DFT results

RPBE+D3 run on hcp lutecium finished: density of electronic states g(E) within roughly 0.2 eV on either side of the Fermi level = 1.734 states/eV per atom, average Fermi velocity = 2.921 10⁵ m/s
PBEsol run on TiGaO3 [Pm-3m] finished: density of electronic states g(E) within roughly 0.2 eV on either side of the Fermi level = 0.300 states/eV per atom
optB88-vdW run on Ti3WSi4 [Pmm2], uniaxially strained by -4.5% along [001], zero transverse strain finished: density of electronic states g(E) within roughly 0.2 eV on either side of the Fermi level = 0.474 states/eV per atom
LDA run on Cu3Ag3Sn2 [Pmm2] finished: density of electronic states g(E) within roughly 0.2 eV on either side of the Fermi level = 0.266 states/eV per atom
RPBE run on Co3SeSn2O [R3m] finished: density of electronic states g(E) within roughly 0.2 eV on either side of the Fermi level = 0.408 states/eV per atom, degree of spin polarisation around EF = 74.07 %, largest local spin magnetic moment μ_spin = 0.349 μ_B
r²SCAN run on zinc-blende FeN [F-43m], -2.4% biaxial strain in the (001) plane finished: density of electronic states g(E) within roughly 0.2 eV on either side of the Fermi level = 0.571 states/eV per atom, average Fermi velocity = 3.892 10⁵ m/s, strain energy = 9.721 meV atom⁻¹, avg. in-plane stress (+ = tension) = -6.528 GPa
optB88-vdW run on Hf2Ti2CN3 [R-3m] finished: density of electronic states g(E) within roughly 0.2 eV on either side of the Fermi level = 0.319 states/eV per atom
r²SCAN run on Cu2AuSn [Fm-3m] finished: density of electronic states g(E) within roughly 0.2 eV on either side of the Fermi level = 0.246 states/eV per atom, average Fermi velocity = 11.82 10⁵ m/s
PBE run on B2 PdAl [Pm-3m], +0.5% biaxial strain in the (110) plane finished: density of electronic states g(E) within roughly 0.2 eV on either side of the Fermi level = 0.322 states/eV per atom, average Fermi velocity = 10.39 10⁵ m/s, strain energy = 0.544 meV atom⁻¹, avg. in-plane stress (+ = tension) = 1.238 GPa
PBE run on SnTaCa2O6 [P4/mmm] (remark: doubtful) finished: density of electronic states g(E) within roughly 0.2 eV on either side of the Fermi level = 0.195 states/eV per atom
PBEsol run on GaTaP [P-62m], uniaxial strain ∥ [0001]: +1% finished: density of electronic states g(E) within roughly 0.2 eV on either side of the Fermi level = 0.474 states/eV per atom, strain energy = 0.491 meV atom⁻¹, uniaxial stress (tension positive) = 1.160 GPa
PBEsol+D3(BJ) run on L10 silver antimony ditelluride (remark: doubtful) finished: density of electronic states g(E) within roughly 0.2 eV on either side of the Fermi level = 0.422 states/eV per atom, average Fermi velocity = 5.409 10⁵ m/s